First-principles data

With r2SCAN+U, we obtain for a (21̄1̄6)-oriented FeIn(BO₃)₂ surface [R3̄, #148] (outermost layer O, subsurface B, O, O, O, FeIn and O) a surface energy σ of 1.18 J/m^2.

With r2SCAN+U, we obtain for a random alloy of Ni2.667Zn0.333V2O8 [Cmce] an average nearest-neighbor distance d(Ni–O) of 2.06 Å and an average nearest-neighbor distance d(Zn–O) of 2.09 Å.

Calculations on a (001)-oriented low-temperature orthorhombic La₂NiO₄ surface (outermost layer a half layer of O, subsurface O) with r2SCAN+U yield an outward displacement of the outermost O atoms relative to the slab centre of -0.33 Å.

With r2SCAN with HSE06 band edges, we obtain for interstitial O in TaVO5 [P21/c] (in the growth that favours it most) a charge-state +2 formation energy (E_F at the VB maximum) of 0.34 eV, a charge-state +1 formation energy (E_F at the VB maximum) of 0.95 eV, a charge-state 0 formation energy (E_F at the VB maximum) of 2.51 eV, a charge-state -1 formation energy (E_F at the VB maximum) of 5.26 eV and a charge-state -2 formation energy (E_F at the VB maximum) of 6.67 eV.

Calculations on a single S ↔ Se site swap in tungsten sulfoselenide (WSeS) [P6̄m2, #187] (charge: 0) with r2SCAN+rVV10 yield an energy required to interchange two atoms on nearby lattice sites of -0.13 eV.

Calculations on an As-for-Se substitution in rhombohedral bismuth selenide [R3̄m, #166] (6c site at fractional coordinates (0, 0, 0.21), growth optimized for forming this defect) with r2SCAN+rVV10 with HSE06 band edges (remark: further charges may be stable) yield a formation energy for E_F in the middle of the band gap of 0.56 eV.

Calculations on MgZn3Se4 [P-43m] with r2SCAN with HSE06 band edges yield a p-type pinning level above the valence band edge of -0.14 eV and an n-type doping limit below the CBM of -0.17 eV.

Calculations on a N–N defect pair (N_O–N_O) in bixbyite scandium oxide with DFT (r2SCAN) yield a metastable (+1/0) donor level above the valence band of 2.48 eV, a metastable (0/-1) acceptor level above the valence band of 2.55 eV and a metastable (-1/-2) double acceptor level above the valence band of 2.02 eV.

With DFT (r2SCAN), we obtain for a dilute O-for-N substitution in δ-niobium nitride a dissolution energy at saturation of 0.52 eV and a solute-induced volume change of 3.1 Å³ per solute atom.

With r2SCAN with HSE06 band edges, we obtain for a F-for-O substitution in columbite-type magnesium metavanadate (8d (0.1, 0.4, 0.05), at the defect's most favourable chemical potentials) (remark: further charges may be stable) a formation energy for E_F in the middle of the band gap of -0.24 eV.

With DFT (r2SCAN), we obtain for Si at infinite dilution in C15 LaNi₂ (remark: it replaces Ni; with a chemical potential of -0.3 eV for the replaced atom) a heat of solution with respect to the pure elemental solute of -1.01 eV.

Calculations on a random alloy of GaP0.891As0.109 [F-43m] with DFT (r2SCAN) yield a volume of 20.5 Å^3/atom.

Calculations on the (210) surface of rock-salt MnN [Fm-3m] (ending in MnN over MnN) with DFT (r2SCAN) yield an outward displacement of the outermost Mn atoms relative to the slab centre of -0.06 Å and an outward displacement of the outermost N atoms relative to the slab centre of -0.12 Å.

With RPA+ on r2SCAN's orbitals, we obtain for Li migration by the interstitial mechanism in YF3 (orthorhombic, charge +1) (remark: this method missed its lab check) a [0 1 0] migration barrier of 1.13 eV.

Calculations on a Ge monovacancy in Zn₂GeSiN₄ [P2₁, #4] with hybrid DFT (HSE06) yield a (+2/+1) double donor level above the valence band of 1.23 eV, a (+2/+1) double donor level below the conduction band of 2.93 eV, a (+1/0) donor level above the valence band of 1.95 eV, a (+1/0) donor level below the conduction band of 2.21 eV, a (0/-1) acceptor level above the valence band of 2.67 eV and a (0/-1) acceptor level below the conduction band of 1.49 eV.

Calculations on a Mn-for-Cu substitution in La₂Cu₂O₂TeS [P4mm, #99] with r2SCAN with HSE06 band edges yield a photoluminescence linewidth at room temperature for recombination of a valence-band hole with the defect in charge state 0 of 0.31 eV.

With DFT (r2SCAN), we obtain for the (011) face of Mo₂CoB₂ (molybdenum cobalt boride) [Immm, #71] (outermost layer MoB, subsurface Co) a work function Φ of 3.88 eV.

Calculations on an O–B defect pair (Oᵢ–B_Ge) in diamond-cubic germanium [Fd3̄m, #227] with hybrid DFT (HSE06) yield a binding energy of the complex (Fermi energy at the valence band edge, positive = bound) of 0.99 eV, a binding energy of the complex (Fermi energy at mid-gap, positive = bound) of 0.99 eV, a binding energy of the complex (Fermi energy at the conduction band edge, positive = bound) of 0.99 eV and a binding energy of the complex (neutral defects, positive = bound) of 0.99 eV.

Calculations on a neutral Se monovacancy in ordered MgSe₀.₅S₀.₅ [R3̄m, #166] (selenium-rich environment) with DFT (r2SCAN) yield an E_f (unrelaxed) of 4.54 eV and a change in total magnetic moment of 0.0 Bohr magnetons.

With r2SCAN+rVV10 on a learned potential's paths, we obtain for interstitial Al (Alᵢ) diffusion in ordered AlSb₀.₂₅As₀.₇₅ [P4̄3m, #215] (ion charge: 3, path: the easiest) a migration energy barrier of 0.79 eV.

Calculations on an Er-for-Tb substitution in Tb₃ONSe₂ [C2/m, #12] (crystallographic site 4i, (x, y, z) = (0.39, 0, 0.06)) with r2SCAN with HSE06 band edges yield a number of unpaired non-4f electrons (q = +1) of 1 and a number of unpaired non-4f electrons (q = 0) of 0.00.

With r2SCAN with HSE06 band edges, we obtain for an Er-for-Cu substitution in Cu₂ScGaO₄ (copper scandium gallium oxide) [P3̄m1, #164] (at the chemical potential limit most favorable to the defect) (remark: further charges may be stable) a formation energy for E_F in the middle of the band gap of 4.20 eV.

With DFT (r2SCAN), we obtain for the (001) face of Hf-Pd-In-Bi compound Hf₂Pd₂InBi [I4̄2d, #122] (outermost layer Hf₂InBi, subsurface 2 Pd, from the bulk band edges) an electron affinity (EA) of 3.79 eV.

Calculations on the (101̄) face of Sr₂Cu₂HfS₅ (strontium copper hafnium sulfide) [C2/m, #12] (outermost layer Cu, subsurface S) with DFT (r2SCAN) yield a surface energy σ of 0.35 J/m^2.